Computed values

## aqueous [Hf(C2H3O2)2(OH)3(H2O)]⁻, pentagonal bipyramidal, singlet, ligand bound by 3 carboxyl O; ligand, in any protonation state: acetate
B3LYP-D4/C-PCM with no outer waters results
max. harmonic vib. freq.: 3848 1/cm

## [Sr(C₃H₃O₄)(H₂O)₆]⁺ dissolved in water, dodecahedral, singlet, ligand bound by 2 carboxyl O, protonated at carboxyl O; ligand, in any protonation state: malonate
B3LYP-D4/C-PCM with no outer waters results
max. harmonic vib. freq.: 3850 1/cm